First-principles data

Q: What does SevenNet-l3i5+D3(BJ) (machine-learned potential) give for Ge1 O8 Pb1 Zn4 [C2/m]?
A: The isotropic shear modulus μ (Hill approximation) is 50.89 GPa, the E_VRH is 136.5 GPa, the Poisson's ratio from the Hill-averaged bulk and shear moduli is 0.342, the polycrystalline longitudinal sound velocity is 5.566 km s⁻¹, the shear sound speed (polycrystalline) is 2.731 km s⁻¹ and the Debye temperature ΘD from the average sound velocity is 402.9 K.

Task: estimate the DFT (PBEsol) result for NaSrGeNbO6 [F-43m].
Answer: isotropic shear modulus μ (Hill approximation) 114.4 GPa, E_VRH 285.8 GPa, C11 353.3 GPa, C12 108.7 GPa and C44 109.3 GPa

Q: What does MEAM (force field) give for Fe1 Mn1 Ni2 [Pmm2]?
A: The isotropic shear modulus μ (Hill approximation) is 66.19 GPa, the E_VRH is 175.7 GPa, the maximum zone-centre vibrational frequency of the computational cell is 281.5 cm⁻¹, the E − E(Pmmm ordering) is -4.385 meV/atom, the Poisson's ratio from the Hill-averaged bulk and shear moduli is 0.327 and the polycrystalline longitudinal sound velocity is 5.612 km s⁻¹.

Task: estimate the PET-OMat-S (machine-learned potential) result for La8 S1 Sb2 Se1 Te4 [C2/m].
Answer: isotropic shear modulus μ (Hill approximation) 25.84 GPa, E_VRH 67.17 GPa, Poisson's ratio from the Hill-averaged bulk and shear moduli 0.300, polycrystalline longitudinal sound velocity 3.788 km s⁻¹, shear sound speed (polycrystalline) 2.026 km s⁻¹ and Debye temperature ΘD from the average sound velocity 211.0 K

Q: What does PET-OMat-S (machine-learned potential) give for Au3 Cu3 P2 S8 [P1]?
A: The isotropic shear modulus μ (Hill approximation) is 18.29 GPa, the E_VRH is 46.48 GPa, the Poisson's ratio from the Hill-averaged bulk and shear moduli is 0.271, the polycrystalline longitudinal sound velocity is 3.220 km s⁻¹, the shear sound speed (polycrystalline) is 1.805 km s⁻¹ and the Debye temperature ΘD from the average sound velocity is 219.1 K.

Q: What does PET-OMAD-S (machine-learned potential) give for Ti5 W1 Zn2 [I4/mmm] (remark: doubtful: the cell is unstable against strain in DFT)?
A: The isotropic shear modulus μ (Hill approximation) is 24.72 GPa, the E_VRH is 69.46 GPa, the C11 is 203.0 GPa, the C12 is 64.87 GPa, the C13 is 106.0 GPa and the C33 is 140.5 GPa.

Q: What does MACE-MPA-0 (machine-learned potential) give for Hg3 Se4 Zn1 [Amm2]?
A: The isotropic shear modulus μ (Hill approximation) is 14.15 GPa, the E_VRH is 38.19 GPa, the Poisson's ratio from the Hill-averaged bulk and shear moduli is 0.349, the polycrystalline longitudinal sound velocity is 2.949 km s⁻¹, the shear sound speed (polycrystalline) is 1.419 km s⁻¹ and the Debye temperature ΘD from the average sound velocity is 154.6 K.

Q: What does PET-OMAD-S (machine-learned potential) give for In3 Ir2 Ru1 Sc3 [P-62m]?
A: The isotropic shear modulus μ (Hill approximation) is 40.56 GPa, the E_VRH is 110.2 GPa, the C11 is 195.8 GPa, the C12 is 143.8 GPa, the C13 is 91.84 GPa and the C33 is 154.7 GPa.

Task: estimate the PET-OMat-S (machine-learned potential) result for MnGa2SbO8 [Cmmm].
Answer: isotropic shear modulus μ (Hill approximation) 58.91 GPa, E_VRH 158.5 GPa, Poisson's ratio from the Hill-averaged bulk and shear moduli 0.345, polycrystalline longitudinal sound velocity 6.602 km s⁻¹, shear sound speed (polycrystalline) 3.211 km s⁻¹ and Debye temperature ΘD from the average sound velocity 486.6 K

Task: estimate the PET-OMat-S (machine-learned potential) result for Cr3 Re4 [I4/mmm].
Answer: isotropic shear modulus μ (Hill approximation) 101.3 GPa, E_VRH 273.1 GPa, C11 413.5 GPa, C12 218.0 GPa, C13 260.3 GPa and C33 386.5 GPa

Q: What does MEAM (force field) give for Co2 Fe1 Mn3 [P4/mmm]?
A: The isotropic shear modulus μ (Hill approximation) is 45.31 GPa, the E_VRH is 124.8 GPa, the C11 is 183.9 GPa, the C12 is 167.9 GPa, the C13 is 153.4 GPa and the C33 is 211.7 GPa.

Q: What does hybrid DFT (HSE06) give for F6 Ge1 Mn1 [P-1]?
A: The isotropic shear modulus μ (Hill approximation) is 23.15 GPa, the E_VRH is 49.10 GPa, the maximum zone-centre vibrational frequency of the computational cell is 659.2 cm⁻¹, the largest local spin magnetic moment μ_spin is 4.492 μ_B, the Poisson's ratio from the Hill-averaged bulk and shear moduli is 0.061 and the polycrystalline longitudinal sound velocity is 3.701 km s⁻¹.